DFT results

With r2SCAN+rVV10, we obtain for Ca-substituted perovskite SrTiO3 (4 Ca on Sr sites per 8 formula units) (single SQS, (110) film under +2% biaxial strain, space group P1, pseudocubic axes a ≤ b) (remark: not checked against measurements; the perovskite cell's tilts and polarity may come from its cation order; for one orientation of the dopants; omits the quantum motion that keeps real SrTiO3 non-polar; includes local shifts around the defects) a mean polar displacement of Ti along a of 0.044 Å, a mean polar displacement of Ti along b of 0.158 Å and a mean polar displacement of Ti along c of 0.075 Å. With GGA-PBEsol, we obtain for SrTiO3 perovskite (1 Zn_Ti + 1 O vacancy per 4 f.u.) (minimum-energy configuration among those sampled, fully optimized, Cm symmetry, a ≤ b ≤ c in pseudocubic notation) (remark: not checked against measurements; omits the quantum motion that keeps real SrTiO3 non-polar; includes local shifts around the defects) a mean polar displacement of Ti along a of 0.041 Å, a mean polar displacement of Ti along b of 0.000 Å and a mean polar displacement of Ti along c of 0.162 Å. With DFT-LDA, we obtain for an anatase cell of 8 TiO2 units with 1 Sc and 1 P occupying Ti positions (most stable configuration found, fully relaxed cell, Cm symmetry, parent anatase axes a ≤ b) (remark: not checked against measurements; includes local shifts around the defects) a mean polar displacement of Ti along a of 0.000 Å, a mean polar displacement of Ti along b of 0.034 Å, a mean polar displacement of Ti along c of 0.023 Å and an ionic polarization from formal charges of 13.9 μC/cm². Calculations on rutile TiO2–SiO2 with (001) superlattice ordering (3 cation layers alternating with 3, unstressed Amm2 phase, parent rutile axes with a ≤ b) with GGA-PBEsol (remark: not checked against measurements; undoped rutile TiO2 comes out much too soft) yield a mean polar displacement of Ti along a of 0.115 Å, a mean polar displacement of Ti along b of 0.115 Å and a mean polar displacement of Ti along c of 0.000 Å. Calculations on perovskite BaTiO3 with 1 Hf for Ti in 8 formula units (stress-free, space group R3m, pseudocubic axes a ≤ b ≤ c) with GGA-PBEsol (remark: not checked against measurements; includes local shifts around the defects) yield a mean polar displacement of Ti along a of 0.103 Å, a mean polar displacement of Ti along b of 0.103 Å and a mean polar displacement of Ti along c of 0.103 Å. With r2SCAN+rVV10, we obtain for Ba-substituted perovskite SrTiO3 (3 Ba on Sr sites per 4 formula units) (lowest arrangement found, (111) film clamped to the lattice of SrRuO3, space group Pm, pseudocubic axes a ≤ b ≤ c) (remark: not checked against measurements; for one orientation of the dopants; omits the quantum motion that keeps real SrTiO3 non-polar; includes local shifts around the defects) a mean polar displacement of Ti along a of 0.073 Å, a mean polar displacement of Ti along b of 0.076 Å and a mean polar displacement of Ti along c of 0.076 Å. With r2SCAN+rVV10, we obtain for beryllium- and fluorine-doped TiO2 anatase (1 Be in place of titanium and 2 F in place of oxygen in 8 formula units) (most stable configuration found, fully relaxed cell, P1 symmetry, ideal anatase axes with a ≤ b) (remark: not checked against measurements; includes local shifts around the defects) a mean polar displacement of Ti along a of 0.009 Å, a mean polar displacement of Ti along b of 0.012 Å and a mean polar displacement of Ti along c of 0.073 Å. With r2SCAN+rVV10, we obtain for rutile TiO2–HfO2 with (100) superlattice ordering (layers 5 and 1 cation planes thick, unstressed P2 cell, in the ideal rutile frame) (remark: not checked against measurements; the rutile cell can't hold a distortion that may lower it; functionals disagree on whether it's polar; undoped rutile TiO2 comes out much too soft) a mean polar displacement of Ti along a of 0.000 Å, a mean polar displacement of Ti along b of 0.000 Å and a mean polar displacement of Ti along c of 0.058 Å. With DFT-LDA, we obtain for Sn-substituted perovskite BaTiO3 (1 Sn on Ti sites per 8 formula units) (SG R3m, σ_ij = 0, pseudocubic a ≤ b ≤ c) (remark: not checked against measurements; includes local shifts around the defects) a mean polar displacement of Ti along a of 0.076 Å, a mean polar displacement of Ti along b of 0.076 Å and a mean polar displacement of Ti along c of 0.076 Å. With r2SCAN+rVV10, we obtain for an anatase cell of 16 TiO2 units in which yttrium replaces 2 of the titanium atoms and 1 oxygen atom is missing (most stable configuration found, fully relaxed cell, P1 symmetry, ideal anatase axes with a ≤ b) (remark: not checked against measurements; the anatase cell is probably only metastable; functionals disagree on whether it's polar; includes local shifts around the defects) a mean polar displacement of Ti along a of 0.007 Å, a mean polar displacement of Ti along b of 0.009 Å and a mean polar displacement of Ti along c of 0.012 Å. With DFT-LDA, we obtain for Hf-substituted perovskite SrTiO3 (1 Hf on Ti sites per 8 formula units) (stress-free, space group R3, pseudocubic axes a ≤ b ≤ c) (remark: not checked against measurements; omits the quantum motion that keeps real SrTiO3 non-polar; includes local shifts around the defects) a mean polar displacement of Ti along a of 0.050 Å, a mean polar displacement of Ti along b of 0.050 Å and a mean polar displacement of Ti along c of 0.050 Å. Calculations on a rutile TiO2 supercell (12 formula units) containing 1 oxygen vacancy and 2 Er substituting for Ti (space group P1, lowest-energy configuration sampled, fully relaxed at zero pressure, a ≤ b in the parent rutile frame) with DFT-LDA (remark: not checked against measurements; the rutile cell can't hold a distortion that may lower it; functionals disagree on whether it's polar; undoped rutile TiO2 comes out much too soft; includes local shifts around the defects) yield a mean polar displacement of Ti along a of 0.035 Å, a mean polar displacement of Ti along b of 0.043 Å and a mean polar displacement of Ti along c of 0.003 Å.